r2SCAN gives a free-standing 1.05 nm diameter [010] nanowire of nickel silicide Ni2Si (Pnma, orthorhombic) (longitudinal transport at 300 K, one 30-atom Ni20Si10 unit per period) (remark: not checked against measurements; magnetic here, unlike the bulk, perhaps spuriously; functionals differ widely on its moments; its moments gain little, and may vanish with more k-points) a ballistic conductance of 5.98 G₀, a ballistic conductance per cross-sectional area of 0.536 ×10¹⁵ S/m², a ratio to the bulk's ballistic conductance per area of 0.824, a ratio to the bulk's conductivity (at the same constant relaxation time) of 0.636 and a share of the ballistic conductance in the majority spin channel of 43 %. PBEsol predicts that V,N-codoped monoclinic ZrO2 (P21/c) with V on 3.12% of cation sites and N on 1.56% of anion sites (relaxed lattice parameters and positions (zero stress), one Zr31VO63N SQS, no configurational averaging) has a mean static permittivity (at fixed strain) of 21.2, a lowest principal static permittivity (at fixed strain) of 17.7, a middle principal static permittivity (at fixed strain) of 22.5 and a highest principal static permittivity (at fixed strain) of 23.4. ωB97M-V/C-PCM//B3LYP-D4 with no outer waters and a literature proton hydration energy gives the aqueous reduction reaction [WOF5(OH)]²⁻ + e⁻ ⟶ [WOF5(OH)]³⁻ (remark: the same calculation in ωB97M-V/SMD missed its lab check) a standard reduction potential vs SHE of -2.10 V. r²SCAN+rVV10 predicts that orthorhombic antipolar ZrO2 (space group No. 61, Pbca) containing germanium on 6.25% and cerium on 6.25% of its cation sites (relaxed lattice parameters and positions (zero stress), one Zr28Ge2Ce2O64 SQS, no configurational averaging) (remark: not checked against measurements) has an energy relative to the polar Pca21 phase of 13.1 meV per formula unit. RPBE predicts that Mn/Ni(100), single adatom at a close-packed step (remark: the same calculation in r2SCAN+rVV10 missed its lab check on metal adatoms) has an adsorption energy at the step's foot, from the free atom (negative if bound) of -3.576 eV. HSE06 ΔSCF on r²SCAN+rVV10 geometries gives a B atom (bonded to 3 F, and to O of the surface) of intact adsorbed BF3 on Si0.5Ge0.5(100) with all dimers as OH–Si–Ge–H, alternating in orientation along the row (coverage = 0.82/nm2) (remark: not checked against measurements; one random arrangement of the alloy) a core-level B 1s binding-energy shift (relative to B bonded to 3 F in gaseous BF3) of -3.79 eV. r²SCAN+rVV10 predicts that (3-dimethylaminopropyl)dimethylindium adsorbed on hydroxylated bixbyite In2O3(111), with 3.4 bridging OH per nm² (coverage 0.56 per nm², intact) (remark: partly dissociated, with a bond stretched by over 18%; electrons probably enter the slab's conduction band, so it's sensitive to the cell and method; a bond of the surface opens) has a net Bader charge on the adsorbate of 1.18 e and a vacuum level shift on adsorption of -0.73 eV. r²SCAN+rVV10 predicts that antipolar orthorhombic Pbca HfO2 with an aluminum cation fraction of 12.5% and a compensating oxygen-vacancy concentration of 3.12% of O sites (epitaxially strained to the (001) plane of the polar phase at +2% biaxial strain, in its own lowest-energy orientation, single Hf28Al4O62 SQS) (remark: not checked against measurements) has a shortest edge of the pseudocubic cell of 4.864 Å, a middle edge of the pseudocubic cell of 5.073 Å and a longest edge of the pseudocubic cell of 5.353 Å. r²SCAN+rVV10 predicts that one triplet O2 molecule in Y2Si2O7 in the amorphous state (at one cell's bottleneck, in a ring of 2 Y, 3 Si and 5 O atoms, centred 1.61 Å from the nearest atom of the undisturbed glass, closest contact O to O 2.32 Å, at the transition state) (remark: a learned potential made the glass; bonds of the glass change; the search can miss sites where the gas takes an electron or reacts; a lower path may be missing) has a Bader charge of the molecule of -0.20 e, a share of the free molecule's spin that stays on it of 0.90, a bond length in the molecule of 1.236 Å, a largest displacement of an atom of the glass of 1.08 Å and a strain energy of the glass of 2.01 eV. r²SCAN+rVV10 gives the etch reaction InF3(s) + N2H4(g) → InF3(N2H4)(g) of bulk InF3 crystal (R-3c) an overall reaction energy per atom removed of 2.04 eV. r2SCAN predicts that an O atom (bonded to 4 In; 3.61 Å from the defect) at an O vacancy holding one H (charge -1; as H on metal; the missing O was bonded to 4 In; nearest metals In at 1.9 Å, In at 1.9 Å, In at 2.2 Å, In at 2.7 Å and In at 3.9 Å) in amorphous In-Ga-Zn oxide (In:Ga:Zn = 4:1:1) (remark: not checked against measurements; a learned potential made the glass; it may ionize in a larger cell; metals trap two of the electrons, and in HSE06 such forms are almost never as stable as charge +1; without the cell's charged background, about 0.2 eV higher per unit of positive charge; with the core hole its sign may differ) has an initial-state O 1s binding-energy shift (relative to its element's mean in the defect-free film) of -0.27 eV and an initial-state O 1s binding-energy shift (relative to the same atom without the defect) of -0.05 eV. r2SCAN predicts that B on Si's site next to Te on Si's site in diamond cubic Si (Fd-3m) (net spin 0 μB at charge +1 and 1 μB at charge 0) (remark: depends on the cell's size; such values missed their lab check) has a relaxation energy (charge +1, from the geometry of charge 0) of 0.02 eV, a Huang Rhys factor (charge +1, from the geometry of charge 0) of 0.52, an effective phonon energy (charge +1, along the +1/0 configuration coordinate) of 38 meV, a relaxation energy (charge 0, from the geometry of charge +1) of 0.02 eV, a Huang Rhys factor (charge 0, from the geometry of charge +1) of 0.50 and an effective phonon energy (charge 0, along the +1/0 configuration coordinate) of 36 meV.